Task: estimate the PBEsol+DMFT result for Zr3VN4 (space group Pm-3m) (remark: not the ground state).
Answer: largest long-lived d-shell local moment in the paramagnetic state 2.506 μB and largest instantaneous d-electron local moment 2.746 μB

Q: What does DFT-r2SCAN give for AgCuGe2Sr (space group F222, No. 22)?
A: The volume is 20 Å³/atom.